{"compound": "Pb3Si3C8", "space_group": "R3m, no. 160", "method": "r²SCAN", "D_calc [g/cm³]": 7.291, "mean distance to the closest neighbouring atom [Å]": 1.916, "unit cell dimension a [Å]": 3.315, "c-axis length [Å]": 57.57, "mean distance d_avg of the 4 nearest atoms from the Pb site [Å]": 2.198}
{"compound": "ScPd2Sb", "space_group": "Immm", "method": "r²SCAN", "D_calc [g/cm³]": 8.907, "mean distance to the closest neighbouring atom [Å]": 2.873, "unit cell dimension a [Å]": 4.317, "cell parameter along the b axis [Å]": 4.322, "c-axis length [Å]": 7.585, "closest interatomic contact involving palladium [Å]": 2.873}